## Ag (space group Cmcm, #63)
PBE+D3(BJ) results
calculated energy band gap: 0.00 eV
experiment: Ag (phase not stated): band gap = 0 eV (a metal, no gap)

## Bi1 Pd1 (112̄0) (space group P6₃/mmc, #194), 8.5-Å-thick slab
DFT (PBEsol) results
calculated energy band gap: 0.00 eV
experiment: bulk Bi1 Pd1 (orthorhombic, Cmc21): band gap = 0 eV (a metal, no gap)

## CeFeCoP2 (space group I-4m2), (100) surface, 3.7 Å film
DFT (PBEsol) results
remark: doubtful
calculated energy band gap: 0.00 eV

## Mo2 Si6 W1 (001) (space group Immm, #71), 9.6-Å-thick slab
DFT (PBEsol) results
calculated energy band gap: 0.00 eV

## Sn2PbGeSe4, sheet
DFT (PBE) results
calculated energy band gap: 1.14 eV

## Al1 Ga1 O4 Zn1 (space group R3m, #160)
PBE0@PBE results
calculated energy band gap: 4.77 eV

## L12 HfAl3 (space group Pm-3m), (111) surface, 16.4 Å film
r2SCAN meta-GGA results
calculated energy band gap: 0.00 eV
experiment: bulk HfAl3 (I4/mmm): band gap = 0 eV (metallic, no gap)

## Cd1 S1, (110) slab, thickness ≈ 10 Å
HSE06@PBE results
calculated energy band gap: 2.49 eV

## Cd1 O1 (001) (space group P4₂/mnm, #136), 7.2-Å-thick slab
PBEsol+D3 results
calculated energy band gap: 0.57 eV
experiment: bulk Cd1 O1 (Fm-3m): optical gap = 2.5 eV (direct)

## O2 Pt1 Zn1 (space group P4/nmm, #129), 2D sheet, 1 layer thick
DFT-LDA results
calculated energy band gap: 0.62 eV

## hcp Cd (space group P63/mmc), (10-10) surface, 15.2 Å film
DFT (PBEsol) results
calculated energy band gap: 0.00 eV
experiment: bulk Cd (P63/mmc): band gap = 0 eV (a metal, no gap)

## Al8 Co3 (100) (space group C2/m, #12), 12.1-Å-thick slab
DFT (PBEsol) results
calculated energy band gap: 0.00 eV